DFT results

When Eu3Sb4S9 (space group Pnma) is calculated with B3LYP (remark: it relaxed far from the starting structure), the spin moment of Eu is 6.92 μB.